Simulation summary

r2SCAN+rVV10 gives V3O2Te4 [C2/m, #12] a mean Bader basin volume V_Bader of V of 10.5 Å3, a mean Bader basin volume V_Bader of O of 15.2 Å3 and a mean Bader basin volume V_Bader of Te of 37.3 Å3.